DFT results

Formula  Space group  System  Method  Remark  Result
CHF3 on C-type (bixbyite) In2O3(111) after fluorination to 3.4 bridging F per square nanometre  -  coverage 0.56 per nm², intact  r²SCAN+rVV10  -  shortest F-In bond length between adsorbate and surface 2.60 Å; largest Δr(C–F) upon adsorption 0.022 Å; largest Δr(C–H) upon adsorption -0.002 Å
rearranged form of amorphous InGaZnO4 with OH, then modified (OH replaced by Cl: 6.9 per nm²)  -  recoil ejection of ZnCl from the surface, kick along the outward normal to the group ZnCl as a whole with ligands that it shared with its neighbours, which has 3 Zn-O, 1 Zn-Cl and 2 Cl-Zn bonds to the surface and whose Zn lies 1.70 Å below the highest atom, 1.16 nm² cell at 0 K, one trajectory after a recoil of 13.2 eV  r²SCAN molecular dynamics  a learned potential made the glass  sphere-integrated magnetic moment on the ZnCl fragment after 87.88 fs 0.00 μ_B; sphere-integrated magnetic moment on the ZnCl fragment after 104.1 fs 0.00 μ_B; sphere-integrated magnetic moment on the ZnCl fragment after 122.69 fs 0.00 μ_B; sphere-integrated magnetic moment on the ZnCl fragment after 147.45 fs 0.00 μ_B; sphere-integrated magnetic moment on the ZnCl fragment after 174.27 fs 0.21 μ_B; sphere-integrated magnetic moment on the ZnCl fragment after 208.25 fs 0.42 μ_B
amorphous Ga-Zn oxide (Ga:Zn = 5:1)  -  O atom (bonded to 2 Ga and 1 Zn; 2.94 Å from the defect) at an O vacancy (charge 0; the missing O was bonded to 2 Ga and 1 Zn; nearest metals Ga at 1.6 Å, Ga at 1.7 Å, Zn at 2.6 Å, Ga at 3.0 Å and Ga at 3.3 Å)  LAK on r²SCAN geometries  such values missed their lab check; a learned potential made the glass  NQCC C_Q for ¹⁷O 4.63 MHz
polar orthorhombic Hf0.5Zr0.5O2 (Pca2₁) with N on 3.12% of anion sites, charge-compensated by vacancies on 1.56% of O sites  -  clamped to the polar phase's (111) plane at -2% biaxial strain, in its own lowest orientation, one quasi-random Hf16Zr16O61N2 cell  r²SCAN  not checked against measurements  ΔE vs. polar Pca21 film 0.0 meV per formula unit
Ti2CN  I41/amd  gold interstitial migration, an ordered alloy  r²SCAN  -  Bader charge of Au in the lowest-energy configuration -0.87 e; m_Au, lowest-energy state 0 μ_B; defect relaxation volume in the ground state 27.1 Å³; shortest Au–C interatomic distance in the most stable configuration 2.31 Å; shortest Au–Ti interatomic distance in the most stable configuration 2.40 Å; shortest Au–N interatomic distance in the most stable configuration 2.99 Å
β-ZrF4(100) with one added ZrF4 unit  -  reaction Zr* + 4 F* + 2 iPrOH(g) → ZrF2(OiPr)2(g) + 2 HF(g) at the added Zr atom (originally bonded to 6 F), 1.54 nm² cell  r²SCAN+rVV10  this method missed its lab check on which materials etch  overall reaction energy per atom removed 2.82 eV
AlN:Pb (P63mc, [Pb] = 1.3×10²¹ cm⁻³, 2.78% of Al sites)  -  periodic array of neutral dopants, at the undoped r2SCAN lattice, no spin-orbit coupling  r²SCAN  not checked against measurements  mean energy of the majority-spin Pb p level in the conduction band (above the valence band edge) 5.50 eV; bottom of the majority-spin Pb p level in the conduction band (above the valence band edge) 5.27 eV; top of the majority-spin Pb p level in the conduction band (above the valence band edge) 5.71 eV; filling of the majority-spin Pb p level in the conduction band 0.0 %; share on Pb of the majority-spin Pb p level in the conduction band 30 %
pristine Ru(0001)  -  band of the antisymmetric N-C stretch of CH3 bonded to N (mixed with the rock of CH3 bonded to N; one mode per cell) at the reacting site after the step SiMe3* → SiMe2* + Me* (earlier: SiMe3(NMe2) dissociates at its bond to NMe2), 1.0 nm² cell  PBEsol  not checked against measurements; the product may have lower forms  integrated IR absorption intensity per cell, polarised along the surface normal 0.1 km/mol
a-InGaZnO (In:Ga:Zn = 1:4:1)  -  Ga atom (neighbours O at 1.80, 1.86, 1.86 and 1.87 Å; nearest metal Ga at 3.11 Å; 2.56 Å from the defect) at an O vacancy (charge +2; the missing O was bonded to 1 In and 2 Ga; nearest metals Ga at 2.6 Å, In at 2.6 Å, Ga at 2.8 Å, Ga at 3.0 Å and Ga at 3.2 Å)  LAK on r²SCAN geometries  such values missed their lab check; a learned potential made the glass  ⁷¹Ga NMR quadrupolar coupling parameter C_Q -12.2 MHz; asymmetry η_Q of the quadrupole coupling tensor 0.27
wurtzite beryllium oxide  P63mc  oxygen vacancy (V(O)), net spin 1 μB at charge -1 and 0 μB at charge -2  HSE06  one charge is never the lowest (negative U); such barriers missed their lab check, and real ones can be far lower  classical activation energy for electron capture at charge -1, from the CC diagram 0.17 eV; Marcus barrier for electron capture in charge state -1 0.05 eV
SiF3-OSi(CH3)3 cluster (model of a silylated oxide or low-k film) undergoing Si-O bond scission by water in aqueous solution  -  3 further explicit waters, in pure water, associative path  r²SCAN-D4/SMD//B3LYP-D4  this method missed its lab check; no saddle was found, so a constrained structure stands in for it  ΔG‡(TS1) vs. separated reactants (Si–O formation, 25 °C) 29.0 kJ/mol
InP (indium phosphide)  -  nitrogen–phosphorus defect pair (N(P)–P(In)), charge +1, spin 1/2, about C3v symmetry, nucleus: In with 4 P at 2.54 to 2.61 Å, 7.05 Å from the atom with the most spin, mean of 3 alike  HSE06  this charge is never the stable one  spin density integrated over the atom's Voronoi cell 0.003 electrons; site-projected net spin of p character (PAW sphere) 0.002 electrons
amorphous In-Ga-O with In:Ga = 2:1  -  In atom (bonded to 5 O; to 6 O without the defect; 2.40 Å from the defect) at an O vacancy holding one H (charge +1; as H on metal; the missing O was bonded to 2 In and 1 Ga; nearest metals Ga at 1.9 Å, In at 2.1 Å, In at 2.4 Å, Ga at 3.0 Å and In at 3.1 Å)  HSE06 on r²SCAN geometries  such values missed their lab check, which had only other elements; a learned potential made the glass  ¹¹⁵In NQCC (C_Q) -224 MHz
SiGe (F-43m) with Zn on 6.25% of the Si sites (1.5×10²¹ cm⁻³)  -  ordered alloy, periodic array of neutral dopants, at the undoped r2SCAN lattice, no spin-orbit coupling  r²SCAN  the same calculation in HSE06 missed its lab check  calculated energy gap change of the dopant-free host with an equal number of holes in a homogeneous neutralizing background 0.064 eV; optical effective mass of the undoped host with the same number of holes in a jellium background 0.394 m0; unscreened plasma energy of the undoped host at the same hole concentration with a jellium background 3.20 eV
SiH3Cl on Si-terminated NiSi2(111) with 15.6 Ni atoms per nm² preadsorbed  -  1.15 nm² cell  r²SCAN+rVV10//rev-vdW-DF2  the same calculation in rev-vdW-DF2 missed its lab check on clean surfaces; it binds differently on the clean surface  adsorption energy difference from the bare surface (positive if weaker) -1.88 eV
water-induced Si–Ge bond scission in aqueous Si(OH)F2-GeH3 (a molecular model of SiGe)  -  3 further explicit waters, in pure water, associative path  r²SCAN-D4/SMD//B3LYP-D4  this method missed its lab check  ΔG of the reactant complex vs. separated reactants (25 °C) 7.8 kJ/mol; Gibbs free energy of the first transition state (Si-O bond formation and 2 H transfers) relative to the separated reactants at 25 °C 36.1 kJ/mol; ΔG of the first intermediate (adduct) vs. separated reactants at 25 °C 20.6 kJ/mol; ΔG of TS2 vs. separated reactants (Si–Ge cleavage, 25 °C) 58.0 kJ/mol; ΔG(IM2) relative to isolated reactants (bond cleaved, new group on central atom, T = 25 °C) 35.9 kJ/mol; product-complex free energy at 25 °C, referenced to the free reactants -92.8 kJ/mol
bare Ag(111)  -  ordered monolayer of the alcohol C4H10O (R-OH → RO* + ½ H2, R = butyl), 4.63 molecules per nm², 1 per cell  rev-vdW-DF2  -  number of tail bonds in the gauche conformation 0 per cell; average number of molecule–surface bonds 3 per molecule; mean d(O_mol–Ag_surf) 2.31 Å
a-InGaZnO (In:Ga:Zn = 1:3:6)  -  O atom (bonded to 1 Ga and 3 Zn; 2.65 Å from the defect) at an O vacancy holding one H (charge -1; as H on metal; the missing O was bonded to 2 Ga and 1 Zn; nearest metals Ga at 1.7 Å, Zn at 1.9 Å, Ga at 2.5 Å, Zn at 3.2 Å and Ga at 3.3 Å)  r²SCAN  such values missed their lab check; a learned potential made the glass; it may ionize in a larger cell; metals trap two of the electrons, and in HSE06 such forms are almost never as stable as charge +1  NQCC C_Q for ¹⁷O 3.27 MHz; asymmetry η_Q of the quadrupole coupling tensor 0.56
aqueous reaction of HF with the Si model cluster SiF3-SiF3 that cleaves its Si–Si bond  -  3 further explicit waters, etchant at 1 mol/L, associative path  ωB97M-V/SMD//B3LYP-D4  this method missed its lab check  ΔG of the reactant complex vs. separated reactants (25 °C) -6.3 kJ/mol; G(TS1) − G(separated reactants) for Si–F bond formation with H transfer at 25 °C -3.0 kJ/mol; ΔG of the first intermediate (adduct) vs. separated reactants at 25 °C -35.6 kJ/mol; ΔG(IM2) relative to isolated reactants (bond cleaved, new group on central atom, T = 25 °C) 9.2 kJ/mol; product-complex free energy at 25 °C, referenced to the free reactants -138.6 kJ/mol
ZrSiO4 glass  -  reaction Si-O + H2 → Si-H + H-O of one molecule with one Si-O bond, mean over 3 typical bonds  r²SCAN on r²SCAN+rVV10 geometries  the same calculation in r2SCAN+rVV10 missed its lab check on reaction energies; a learned potential made the glass; the search is unsure in glasses with a metal; at some sites the attacked bond doesn't fully break  Δ_rE relative to the infinitely separated molecule and glass, negative if exoergic 1.96 eV
amorphous In-Zn oxide (In:Zn = 1:5)  -  O atom (bonded to 2 In and 1 Zn; 3.28 Å from the defect) at interstitial H (charge -1; as H on metal; nearest metals Zn at 1.7 Å, Zn at 1.7 Å, Zn at 2.9 Å, Zn at 3.1 Å and Zn at 3.2 Å)  r²SCAN  such values missed their lab check; a learned potential made the glass; usually not the lowest form at this charge  NQCC C_Q for ¹⁷O 4.58 MHz; asymmetry η_Q of the quadrupole coupling tensor 0.31
monoclinic HfO2  P21/c  Lu on Hf's site next to a vacancy of O, in its lowest form at each charge  HSE06  the supercell may bias an open shell's anisotropy; not checked against measurements  ΔE_f (q = 0) at a hydrostatic volume change ΔV/V_0 = -1.5% 51 meV; ΔE_f (q = 0) at a hydrostatic volume change ΔV/V_0 = +1.5% -51 meV; strain-induced shift in formation energy under -2% in-plane biaxial strain on (001), charge state q = 0 47 meV; strain-induced shift in formation energy under +2% in-plane biaxial strain on (001), charge state q = 0 -96 meV; change in defect formation energy at -1% strain under uniaxial stress along [100], charge state 0 21 meV; change in defect formation energy at +1% strain under uniaxial stress along [100], charge state 0 -25 meV
reaction of Rh(CH2CHCH2)(CO)2 with PH3 to form Rh(PH2)(CO)2 and CH3CHCH2 in the gas phase  -  -  PBE0-D3(BJ)//ωB97X-D3(BJ)  the same calculation in ωB97M-V missed its lab check on activation energies  H(TS) − ΣH(isolated starting reactants) at 298 K for step 1 of 2 on the singlet path 37.6 kJ/mol
otherwise H-passivated Ge(001)-2×1 surface  -  reaction B2H6(g) → BH3* + BH3(g) (dissociative adsorption; one BH3 stays on the Ga atom) at the two atoms of one dimer (bare Ge and bare Ga), 2.56 nm² cell  r²SCAN+rVV10  -  zero-point vibrational energy (ZPVE) correction to the adsorption energy of the reactant before it reacts 0.03 eV; ZPE(separated products) − ZPE(separated reactants) -0.20 eV